formula	space group	method	result
LaMg3Ag4	R-3m	r2SCAN	La 5d orbital occupancy per atom 2.4; E_F-referenced center of mass of the occupied La 5d partial DOS -1.58 eV; La 4f orbital occupancy per atom 0.1; E_F-referenced center of mass of the occupied La 4f partial DOS -1.72 eV; Ag 4d orbital occupancy per atom 9.8; E_F-referenced center of mass of the occupied Ag 4d partial DOS -5.23 eV
Ba2AgSb3	Fmmm	r2SCAN+rVV10	Sb 5p orbital occupancy per atom 4.1; E_F-referenced center of mass of the occupied Sb 5p partial DOS -2.47 eV
RbGdCuTe3	Cmcm	r2SCAN+rVV10	Rb 4p orbital occupancy per atom 6.0; E_F-referenced center of mass of the occupied Rb 4p partial DOS -10.93 eV; Gd 5d orbital occupancy per atom 2.1; Gd 4f orbital occupancy per atom 7.1; E_F-referenced center of mass of the occupied Gd 4f partial DOS -4.80 eV; Cu 3d orbital occupancy per atom 9.7
AgPtTeO6	C2/c	r2SCAN	Te 5p orbital occupancy per atom 1.3; mean energy of the filled tellurium 5p states measured from the valence band edge -6.26 eV; O 2p orbital occupancy per atom 4.9; mean energy of the filled oxygen 2p states measured from the valence band edge -3.71 eV
Co3RhAs4	Pm	r2SCAN	As 4p orbital occupancy per atom 3.5; E_F-referenced center of mass of the occupied As 4p partial DOS -4.79 eV
Nd2OSeF2	P63/m	r2SCAN	F 2p orbital occupancy per atom 5.5; mean energy of the filled fluorine 2p states measured from the valence band edge -5.28 eV
RuZn5	Cmmm	r2SCAN	Ru 4d orbital occupancy per atom 8.0; E_F-referenced center of mass of the occupied Ru 4d partial DOS -2.35 eV; Zn 3d orbital occupancy per atom 10; E_F-referenced center of mass of the occupied Zn 3d partial DOS -7.81 eV
CrVSe3	R-3	r2SCAN	Cr 3d orbital occupancy per atom 4.8; E_F-referenced center of mass of the occupied Cr 3d partial DOS -2.46 eV; V 3d orbital occupancy per atom 3.7; E_F-referenced center of mass of the occupied V 3d partial DOS -1.88 eV; Se 4p orbital occupancy per atom 4.6; E_F-referenced center of mass of the occupied Se 4p partial DOS -3.20 eV
BaThBr6	Pmma	r2SCAN+rVV10	Ba 5p orbital occupancy per atom 6.0; mean energy of the filled barium 5p states measured from the valence band edge -11.45 eV; Th 6d orbital occupancy per atom 2.1; Th 5f orbital occupancy per atom 0.6; mean energy of the filled thorium 5f states measured from the valence band edge -1.67 eV; Br 4p orbital occupancy per atom 5.4
SrCeNi2Ge4	Amm2	r2SCAN	Ge 4s orbital occupancy per atom 1.4; E_F-referenced center of mass of the occupied Ge 4s partial DOS -8.73 eV; Ge 4p orbital occupancy per atom 3.0; E_F-referenced center of mass of the occupied Ge 4p partial DOS -2.95 eV
In6Sn	R-3	r2SCAN	In 5s orbital occupancy per atom 1.3; E_F-referenced center of mass of the occupied In 5s partial DOS -4.73 eV; In 5p orbital occupancy per atom 1.7; E_F-referenced center of mass of the occupied In 5p partial DOS -3.49 eV; Sn 5s orbital occupancy per atom 1.5; E_F-referenced center of mass of the occupied Sn 5s partial DOS -6.76 eV
C14H9ClN2O2	P21	r2SCAN+rVV10	N 2p orbital occupancy per atom 3.5; mean energy of the filled nitrogen 2p states measured from the valence band edge -4.02 eV; Cl 3p orbital occupancy per atom 5.1; mean energy of the filled chlorine 3p states measured from the valence band edge -2.98 eV
La5Si5I3	C2/m	r2SCAN+rVV10	La 5d orbital occupancy per atom 2.2; E_F-referenced center of mass of the occupied La 5d partial DOS -2.70 eV; La 4f orbital occupancy per atom 0.2; E_F-referenced center of mass of the occupied La 4f partial DOS -2.09 eV; Si 3p orbital occupancy per atom 2.8; E_F-referenced center of mass of the occupied Si 3p partial DOS -2.90 eV
Mg5CuZn	P4/mmm	r2SCAN	Cu 3d orbital occupancy per atom 9.9; E_F-referenced center of mass of the occupied Cu 3d partial DOS -3.30 eV; Zn 3d orbital occupancy per atom 10; E_F-referenced center of mass of the occupied Zn 3d partial DOS -7.33 eV
CsLiLa2O4	Cmcm	r2SCAN	Cs 5p orbital occupancy per atom 5.9; mean energy of the filled cesium 5p states measured from the valence band edge -7.31 eV; La 5d orbital occupancy per atom 1.2; mean energy of the filled lanthanum 5d states measured from the valence band edge -1.56 eV; La 4f orbital occupancy per atom 0.2; mean energy of the filled lanthanum 4f states measured from the valence band edge -0.76 eV
TiVInC	P-3m1	r2SCAN	Ti 3d orbital occupancy per atom 2.8; E_F-referenced center of mass of the occupied Ti 3d partial DOS -2.39 eV; V 3d orbital occupancy per atom 3.9; E_F-referenced center of mass of the occupied V 3d partial DOS -2.44 eV; In 5s orbital occupancy per atom 1.1; E_F-referenced center of mass of the occupied In 5s partial DOS -5.82 eV
DyIrSi	Pnma	r2SCAN	Dy 5d orbital occupancy per atom 2.3; E_F-referenced center of mass of the occupied Dy 5d partial DOS -2.91 eV; Ir 5d orbital occupancy per atom 8.0; E_F-referenced center of mass of the occupied Ir 5d partial DOS -3.22 eV; Si 3p orbital occupancy per atom 2.9; E_F-referenced center of mass of the occupied Si 3p partial DOS -3.72 eV
Hf2AlGe4	P-4m2	r2SCAN	Ge 4p orbital occupancy per atom 2.8; E_F-referenced center of mass of the occupied Ge 4p partial DOS -3.17 eV
Sr3Os2O9	R-3m	r2SCAN	Os 5d orbital occupancy per atom 5.1; E_F-referenced center of mass of the occupied Os 5d partial DOS -5.70 eV; O 2p orbital occupancy per atom 5.0; E_F-referenced center of mass of the occupied O 2p partial DOS -4.11 eV
Ir4InB4	P42/n	r2SCAN	Ir 5d orbital occupancy per atom 7.8; E_F-referenced center of mass of the occupied Ir 5d partial DOS -4.02 eV; In 5s orbital occupancy per atom 1.0; E_F-referenced center of mass of the occupied In 5s partial DOS -6.48 eV; In 5p orbital occupancy per atom 1.6; E_F-referenced center of mass of the occupied In 5p partial DOS -4.74 eV
NiPdSb	P4/nmm	r2SCAN	Ni 3d orbital occupancy per atom 8.9; E_F-referenced center of mass of the occupied Ni 3d partial DOS -1.99 eV; Pd 4d orbital occupancy per atom 9.4; E_F-referenced center of mass of the occupied Pd 4d partial DOS -3.28 eV; Sb 5s orbital occupancy per atom 1.6; E_F-referenced center of mass of the occupied Sb 5s partial DOS -10.27 eV
Tm2Ni2In	Cmmm	r2SCAN	Tm 5d orbital occupancy per atom 2.2; E_F-referenced center of mass of the occupied Tm 5d partial DOS -2.40 eV; Ni 3d orbital occupancy per atom 8.9; E_F-referenced center of mass of the occupied Ni 3d partial DOS -1.97 eV; In 5s orbital occupancy per atom 1.2; E_F-referenced center of mass of the occupied In 5s partial DOS -5.82 eV
La3Zn22	I41/amd	r2SCAN	La 5d orbital occupancy per atom 3.3; E_F-referenced center of mass of the occupied La 5d partial DOS -2.04 eV; La 4f orbital occupancy per atom 0.2; E_F-referenced center of mass of the occupied La 4f partial DOS -1.53 eV; Zn 3d orbital occupancy per atom 10; E_F-referenced center of mass of the occupied Zn 3d partial DOS -7.58 eV
C12H12Cl2N4O4Pd	Cc	r2SCAN+rVV10	N 2p orbital occupancy per atom 2.9; mean energy of the filled nitrogen 2p states measured from the valence band edge -6.87 eV; H 1s orbital occupancy per atom 0.6; mean energy of the filled hydrogen 1s states measured from the valence band edge -6.05 eV; Cl 3p orbital occupancy per atom 5.5; mean energy of the filled chlorine 3p states measured from the valence band edge -1.88 eV
Sc5Pd2Pt	I4/mcm	r2SCAN	Sc 3d orbital occupancy per atom 1.8; E_F-referenced center of mass of the occupied Sc 3d partial DOS -1.87 eV; Pd 4d orbital occupancy per atom 9.3; E_F-referenced center of mass of the occupied Pd 4d partial DOS -3.91 eV; Pt 5d orbital occupancy per atom 9.0; E_F-referenced center of mass of the occupied Pt 5d partial DOS -3.79 eV
ZrMoN	P4/nmm	r2SCAN	Zr 4d orbital occupancy per atom 2.5; E_F-referenced center of mass of the occupied Zr 4d partial DOS -3.60 eV; Mo 4d orbital occupancy per atom 5.1; E_F-referenced center of mass of the occupied Mo 4d partial DOS -2.35 eV; N 2p orbital occupancy per atom 4.1; E_F-referenced center of mass of the occupied N 2p partial DOS -4.91 eV
C12H8Br2CoN4	Pnnm	r2SCAN+rVV10	H 1s orbital occupancy per atom 0.7; mean energy of the filled hydrogen 1s states measured from the valence band edge -6.70 eV; Br 4p orbital occupancy per atom 5.6; mean energy of the filled bromine 4p states measured from the valence band edge -1.98 eV
Sc2Pt2Zn15	R-3m	r2SCAN	Sc 3d orbital occupancy per atom 2.2; E_F-referenced center of mass of the occupied Sc 3d partial DOS -1.77 eV; Pt 5d orbital occupancy per atom 9.3; E_F-referenced center of mass of the occupied Pt 5d partial DOS -3.42 eV; Zn 3d orbital occupancy per atom 10; E_F-referenced center of mass of the occupied Zn 3d partial DOS -7.79 eV
La3CoGe2	Pnma	r2SCAN	La 5d orbital occupancy per atom 2.1; E_F-referenced center of mass of the occupied La 5d partial DOS -1.90 eV; La 4f orbital occupancy per atom 0.2; E_F-referenced center of mass of the occupied La 4f partial DOS -1.35 eV; Co 3d orbital occupancy per atom 7.8; E_F-referenced center of mass of the occupied Co 3d partial DOS -1.87 eV
MgIrPdIn	F-43m	r2SCAN	In 5p orbital occupancy per atom 2.4; E_F-referenced center of mass of the occupied In 5p partial DOS -3.86 eV
Sc2TiSnC	P4/mmm	r2SCAN	Sc 3d orbital occupancy per atom 1.9; E_F-referenced center of mass of the occupied Sc 3d partial DOS -2.54 eV; Ti 3d orbital occupancy per atom 2.8; E_F-referenced center of mass of the occupied Ti 3d partial DOS -1.99 eV; Sn 5s orbital occupancy per atom 1.4; E_F-referenced center of mass of the occupied Sn 5s partial DOS -8.26 eV
NaPb2NpBr8	P2/m	r2SCAN+U	Br 4p orbital occupancy per atom 5.4; mean energy of the filled bromine 4p states measured from the valence band edge -2.32 eV